Simulation summary

rev-vdW-DF2 predicts that Mg3Ta2NbN6 (C2/m) (remark: doubtful: it includes the strain energy of another functional's geometry) has a ΔHf of -1.25 eV/atom.
BEEF-vdW gives WMo2Cr (F-43m) (-2.25% (001) biaxial strain, out-of-plane dimension fixed) a strain energy of 32.41 meV atom⁻¹ and a mean biaxial stress (tension positive) of -15.81 GPa.
MACE-MPA-0 (machine-learned potential) predicts that GdAgO (P4/nmm) has a ΔHf of -2.07 eV/atom.
GGA-PBEsol gives PbLa2SnO6 (R3) a ΔHf of -2.42 eV/atom.